Calculated properties

Formula  Case  Theory  Remark  Energy relative to the polar form [meV per 4-atom cell]
SnS-type SnTe monolayer  at -2% strain along the armchair axis with the other axis held, in a form with the polar displacement turned along the zigzag axis, on the polar form's lattice  r2SCAN+rVV10  not checked against measurements  0.65
an SnS-type monolayer of GeS  at +2% strain along the armchair axis with the other axis held, in a form with the polar displacement turned along the zigzag axis, on the polar form's lattice  r2SCAN  not checked against measurements  1077.05
SnS-type GeSe monolayer  in a form with the polar displacement along the diagonal, on its own relaxed lattice  PBEsol  not checked against measurements  6.48
an SnS-type monolayer of SnS  at +4% biaxial strain, in a form with the cell's two metals shifted opposite ways, on the polar form's lattice  PBEsol  not checked against measurements  39.92
SnS-type SnSe monolayer  at +2% strain along the zigzag axis with the other axis held, in a form with no polar shift, on the polar form's lattice  r2SCAN  not checked against measurements  159.65